Calculated properties

Ti (0001) bonded to SnO2 (110) (rutile type) / r²SCAN+rVV10 (remark: the interface didn't stay intact) / interface distance d_int 0.87 angstrom
Sn (100) bonded to BaWO4 (101) (scheelite type) / r²SCAN+rVV10 / interface distance d_int 2.84 angstrom
W (110) bonded to Ta2O5 (111) (B-type pentoxide type) / r²SCAN+rVV10 / interface distance d_int 1.43 angstrom
Cu (111) bonded to GeO2 (110) (rutile structure) / r²SCAN+rVV10 / interface distance d_int 1.94 angstrom